Simulation summary

Cs4P2S5 (Cm, #8), cell parameters taken from Cs4V2S5 by DFT-PBEsol -> mean distance to the nearest neighbour 2.625 Å, mean distance from the P site to its 3 nearest neighbours 2.142 Å
Ge3Si3N8 (C2, #5), +3% shear, axes [010] and [001] by DFT (LDA) -> mean distance to the nearest neighbour 1.749 Å, shortest distance from N to its first shell of neighbours 1.714 Å, longest distance from N to its first shell of neighbours 1.856 Å
TiWSn4 (Fdd2), +4.5% biaxial strain in the (001) plane, other dimensions held by DFT-PBEsol -> mean distance to the nearest neighbour 2.886 Å, shortest distance from W to its first shell of neighbours 2.857 Å, longest distance from W to its first shell of neighbours 3.013 Å
BiTeCl, 2D sheet, +1.6% uniaxial strain along the shortest lattice vector, other dimensions fixed by DFT-PBEsol -> mean distance to the nearest neighbour 2.946 Å, height between the outermost atoms 3.333 Å, shortest distance from Te to its first shell of neighbours 3.011 Å, longest distance from Te to its first shell of neighbours 3.019 Å
Hf2TeSeS2, 2D sheet, ε_biax = +1% in plane by DFT-r2SCAN -> mean distance to the nearest neighbour 2.620 Å, height between the outermost atoms 3.730 Å, shortest distance from Se to its first shell of neighbours 2.662 Å, longest distance from Se to its first shell of neighbours 2.691 Å
scandium gallium nitride ScGaN2 (P-4m2, #115), under uniaxial strain of +4.5% in the [100] direction, other dimensions fixed by DFT-PBEsol -> mean distance to the nearest neighbour 2.029 Å, shortest distance from Sc to its first shell of neighbours 2.086 Å, longest distance from Sc to its first shell of neighbours 2.111 Å
intermetallic YAg4In (F-43m, #216), ε_biax = -1.5% in the (001) plane, all other strains zero by DFT (LDA) -> mean distance to the nearest neighbour 2.819 Å, shortest distance from Ag to its first shell of neighbours 2.661 Å, longest distance from Ag to its first shell of neighbours 2.690 Å
Al2PAs (P-4m2, #115), cell parameters taken from Ga2PAs by DFT-PBEsol -> mean distance to the nearest neighbour 2.388 Å, mean distance from the Al site to its 4 nearest neighbours 2.402 Å
zirconium nitride Zr2N (P4_2/mnm, #136), under uniaxial strain of +3.6% in the [001] direction, other dimensions fixed by DFT-r2SCAN -> mean distance to the nearest neighbour 2.267 Å, shortest distance from N to its first shell of neighbours 2.267 Å, longest distance from N to its first shell of neighbours 2.317 Å
rock-salt LiCl (Fm-3m, #225), under uniaxial strain of +2% in the [111] direction, other dimensions fixed by DFT-r2SCAN -> mean distance to the nearest neighbour 2.576 Å, shortest distance from Cl to its first shell of neighbours 2.576 Å, longest distance from Cl to its first shell of neighbours 2.576 Å
B2NAs (P3m1, #156), cell parameters taken from B2NP by rev-vdW-DF2 -> mean distance to the nearest neighbour 1.815 Å, mean distance from the As site to its first shell of neighbours 2.060 Å
In2PSb (P-4m2), +3.6% shear strain between [100] and [001] by DFT-PBEsol -> mean distance to the nearest neighbour 2.635 Å, shortest distance from P to its first shell of neighbours 2.590 Å, longest distance from P to its first shell of neighbours 2.607 Å
AgAlS2 (I-42d), on the lattice of AgAlSe2 by DFT-PBE -> mean distance to the nearest neighbour 2.461 Å, mean distance from the S site to its 4 nearest neighbours 2.559 Å
Li6CSe (P-6m2, #187), cell parameters taken from Li6CS by DFT-r2SCAN -> mean distance to the nearest neighbour 2.134 Å
Re3Te2Se2Br, 2D sheet, ε_biax = +1.5% in plane by DFT-PBE -> mean distance to the nearest neighbour 2.579 Å, height between the outermost atoms 8.316 Å, shortest distance from Br to its first shell of neighbours 2.529 Å, longest distance from Br to its first shell of neighbours 2.529 Å
barium titanium tin oxide Ba3Ti2SnO9 (Cmm2, #35), under uniaxial strain of +2.4% in the [010] direction, other dimensions fixed by DFT-r2SCAN -> mean distance to the nearest neighbour 2.132 Å, shortest distance from O to its first shell of neighbours 1.827 Å, longest distance from O to its first shell of neighbours 2.100 Å